GeO6Pb2 (space group P4_2/mnm) by r2SCAN => magnetization M 0.0 μB/atom
As2Ba2GeP2 (space group I2_12_12_1) by r2SCAN => magnetization M 0.0 μB/atom